Calculated properties

HSE06 run on Pd2RhV2 (I4/mmm), (110) surface plane, 5.7 Å thick (remark: doubtful: it includes the strain energy of another functional's geometry) finished: surface energy = 2.28 J/m2
HSEsol run on AlGeNi (F-43m), (110) surface plane, 9.9 Å thick (remark: doubtful: it includes the strain energy of another functional's geometry) finished: surface energy = 1.65 J/m2
PET-OMat-S (machine-learned potential) run on CoCuSn6 (R-3), (10-10) surface, 3.5 Å film finished: surface energy = 0.51 J/m2
PBEsol run on Ta3NbV (C2/m), (100) surface, 6.6 Å film finished: surface energy = 2.85 J/m2
BEEF-vdW run on B2NP (P-4m2), (100) surface plane, 13.0 Å thick finished: surface energy = 1.16 J/m2
HISS run on AgBa4Ge (C2/c), (001) surface plane, 9.2 Å thick (remark: doubtful: it includes the strain energy of another functional's geometry) finished: surface energy = 0.41 J/m2
r²SCAN run on BeAg2SnS4 (I-4), (100) surface, 14.1 Å film finished: surface energy = 0.78 J/m2
r²SCAN run on AgAu2SrZn2 (P-3m1), (11-20) surface plane, 4.5 Å thick finished: surface energy = 0.87 J/m2
PBEsol run on Au3Ca4Rh (R-3m), (10-10) surface plane, 7.2 Å thick finished: surface energy = 0.86 J/m2
PBEsol run on Hf2MnB2 (P4/mbm), (101) surface, 5.8 Å film finished: surface energy = 3.46 J/m2
PBEsol run on TaAlB (Cmcm), (100) surface, 8.2 Å film finished: surface energy = 3.12 J/m2
PBEsol run on Ti5Pt4Pd (P4/mmm), (110) surface, 7.9 Å film finished: surface energy = 2.32 J/m2
PBEsol run on ruthenium monoboride (P63/mmc), (10-10) surface plane, 12.3 Å thick finished: surface energy = 2.41 J/m2
HSEsol run on Y3ScAl4 (P4/mmm), (110) surface, 7.4 Å film (remark: doubtful: it includes the strain energy of another functional's geometry) finished: surface energy = 1.36 J/m2
r²SCAN run on GaTeY2 (Cmcm), (001) surface plane, 8.2 Å thick finished: surface energy = 1.09 J/m2
MACE-MPA-0 (machine-learned potential) run on Mo2RhTa3 (P4/mmm), (110) surface plane, 9.1 Å thick finished: surface energy = 2.50 J/m2
r²SCAN run on Pd2CuIn (P3m1), (11-20) surface, 8.7 Å film finished: surface energy = 0.54 J/m2
PBEsol run on CoPd2 (Immm), (010) surface plane, 9.2 Å thick finished: surface energy = 2.20 J/m2
r²SCAN run on Fe5Co (P-3m1), (11-20) surface, 4.0 Å film finished: surface energy = 2.57 J/m2
HSEsol run on Pb4SnTe5 (I4/mmm), (001) surface plane, 16.0 Å thick (remark: doubtful: it includes the strain energy of another functional's geometry) finished: surface energy = 0.24 J/m2
vdW-DF3-opt1 run on Ba3Sr4 (I4/mmm), (101) surface, 14.2 Å film (remark: doubtful: it includes the strain energy of another functional's geometry) finished: surface energy = 0.42 J/m2
HSE06 run on As3Ga5Sb2 (I-4m2), (100) surface plane, 6.2 Å thick finished: surface energy = 0.62 J/m2
r²SCAN+D4+SOC run on Sb5Se8 (F-43m), (001) surface plane, 11.7 Å thick (remark: doubtful: it includes the strain energy of another functional's geometry) finished: surface energy = 0.19 J/m2
mBEEF run on Ta2W (I4/mmm), (001) surface plane, 9.8 Å thick (remark: doubtful: it includes the strain energy of another functional's geometry) finished: surface energy = 2.80 J/m2